Simulation summary

According to r2SCAN meta-GGA, SnZnPdIr (I-4m2) has a nearest neighbours (Ir–Sn) of 2.75 Å, a nearest neighbours (Ir–Zn) of 2.75 Å and a nearest neighbours (Pd–Zn) of 2.75 Å.

At the r2SCAN meta-GGA level, Ca2Ge (dicalcium germanide) (Fm-3m) shows a nearest neighbours (Ca–Ge) of 3.11 Å.

At the r2SCAN+rVV10 level, InSr3P3 (Cmce) shows a nearest neighbours (In–P) of 2.55 Å and a nearest neighbours (Sr–P) of 3.05 Å.

At the r2SCAN meta-GGA level, AlZn2La6 (Immm) shows a nearest neighbours (Zn–Zn) of 2.57 Å, a nearest neighbours (La–Zn) of 3.08 Å and a nearest neighbours (La–Al) of 3.30 Å.

According to r2SCAN meta-GGA, Ba2LaCu6 (P6/mmm) has a nearest neighbours (Cu–Cu) of 2.46 Å, a nearest neighbours (La–Cu) of 3.23 Å and a nearest neighbours (Ba–Cu) of 3.30 Å.

At the r2SCAN meta-GGA level, ZnKP3O9 (R3) shows a nearest neighbours (P–O) of 1.49 Å, a nearest neighbours (Zn–O) of 2.08 Å and a nearest neighbours (K–O) of 2.76 Å.

At the r2SCAN+rVV10 level, HfY3K3Se8 (R-3m) shows a nearest neighbours (Hf–Se) of 2.71 Å, a nearest neighbours (Y–Se) of 2.85 Å and a nearest neighbours (K–Se) of 3.25 Å.

At the r2SCAN meta-GGA level, Li4P2O7 (tetralithium pyrophosphate) (P21/c) shows a nearest neighbours (P–O) of 1.51 Å and a nearest neighbours (Li–O) of 1.86 Å.

At the r2SCAN meta-GGA level, CoHf6P2 (P-62m) shows a nearest neighbours (Hf–Co) of 2.52 Å and a nearest neighbours (Hf–P) of 2.79 Å.

According to r2SCAN meta-GGA, Au4Ag3 (Immm) has a nearest neighbours (Ag–Ag) of 2.89 Å and a nearest neighbours (Au–Au) of 2.89 Å.

At the r2SCAN meta-GGA level, Cu4Au5Al (P4/mmm) shows a nearest neighbours (Cu–Au) of 2.67 Å and a nearest neighbours (Au–Al) of 2.70 Å.

According to r2SCAN meta-GGA, NiMg2Ca2As3 (P63/mmc) has a nearest neighbours (Ni–As) of 2.43 Å, a nearest neighbours (Mg–As) of 2.58 Å and a nearest neighbours (Ca–As) of 3.04 Å.

According to r2SCAN meta-GGA, GaAgSr2 (P21/m) has a nearest neighbours (Ag–Ga) of 2.68 Å and a nearest neighbours (Sr–Ag) of 3.21 Å.

At the r2SCAN meta-GGA level, Al4AgPd3Sr2 (P-4m2) shows a nearest neighbours (Pd–Al) of 2.54 Å, a nearest neighbours (Ag–Al) of 2.58 Å and a nearest neighbours (Sr–Pd) of 3.36 Å.

According to r2SCAN meta-GGA, UPtCdO6 (P-31c) has a nearest neighbours (Pt–O) of 2.02 Å, a nearest neighbours (U–O) of 2.09 Å and a nearest neighbours (Cd–O) of 2.30 Å.

At the r2SCAN meta-GGA level, Ir3Ni3Ti2 (Pmmm) shows a nearest neighbours (Ni–Ir) of 2.58 Å and a nearest neighbours (Ti–Ni) of 2.61 Å.